Simulation summary

crystal, space group, system, theory, remark, defect formation enthalpy ΔHf [eV]
monoclinic Mo8 Nb1 Si6 V1, C2, "neutral silicon vacancy defect (next to 8 Mo and 2 Si), relative to the pure elements, supercell of 32 atoms", TM, doubtful: it includes the strain energy of another functional's geometry, 2.92
triclinic Cd3 S1 Se5 Zn3, P1, "neutral selenium vacancy defect (site 2 of 5), relative to the pure elements, supercell of 24 atoms", WC, doubtful: it includes the strain energy of another functional's geometry, 3.15
cubic B1 Pd6 Y2, Fm-3m, "neutral boron vacancy defect, relative to the pure elements, supercell of 36 atoms", DFT-HSE06, doubtful: it includes the strain energy of another functional's geometry, -0.77
orthorhombic Al3 As4 Ga2 P1, Imm2, "neutral antisite aluminum on the gallium sublattice (next to 4 As), relative to the pure elements, supercell of 30 atoms", r2SCAN+D3(BJ), -, -0.33
rhombohedral Al7 As1 P6, R3m, "neutral phosphorus vacancy defect (site 3 of 6), relative to the pure elements, supercell of 56 atoms", MACE-MPA-0 (machine-learned potential), -, 3.45
monoclinic C6 Nb1 Zr5, C2/m, "neutral carbon vacancy defect (site 2 of 2), relative to the pure elements, supercell of 36 atoms", DFT-r2SCAN, -, 1.26
orthorhombic Al1 Ga4 In1 P6, Pmm2, "neutral antisite aluminum on the gallium sublattice (site 4 of 4), relative to the pure elements, supercell of 24 atoms", DFT-PBEsol, -, -0.33
tetragonal Al2 In1 Ir3, P4/mmm, "neutral nitrogen interstitial, relative to the pure elements, supercell of 24 atoms", BLYP, doubtful: it includes the strain energy of another functional's geometry, 3.58